First-principles data

| Crystal | Space group | Method | Result |
|---|---|---|---|
| trigonal F9 K3 Na2 Tl1 | P-3m1 | r²SCAN | K 3p electron count per atom (filled states) 6.0; occupied K 3p band centre relative to EF -10.06 eV; Tl 6s electron count per atom (filled states) 0.6; occupied Tl 6s band centre relative to EF -4.45 eV; Tl 6p electron count per atom (filled states) 0.5; occupied Tl 6p band centre relative to EF -2.23 eV |
| tetragonal Ag1 La2 Zr1 | P4/mmm | r²SCAN | Ag 4d electron count per atom (filled states) 9.8; occupied Ag 4d band centre relative to EF -5.00 eV |
| rhombohedral Ga4 Ir2 Mg1 Ru1 | R-3m | r²SCAN | elastic tensor component C11 268 GPa; elastic tensor component C12 162 GPa; elastic tensor component C13 117 GPa; elastic tensor component C33 275 GPa; elastic tensor component C44 60.3 GPa; elastic tensor component C14 -25.0 GPa |
| monoclinic Bi5 O12 Ti2 | C2/m | HSE | theoretical band gap Eg 0.47 eV |